Calculated properties

Nb5Te4 in I4/m
functional: r2SCAN meta-GGA
bulk modulus K: 82 GPa

BiMnO2F in Cm
functional: r²SCAN+rVV10
bulk modulus K: 58 GPa

V3BO in Cmcm
functional: r2SCAN meta-GGA
bulk modulus K: 261 GPa

Cs4(CN)I3 in R3m
functional: r2SCAN meta-GGA
bulk modulus K: 10 GPa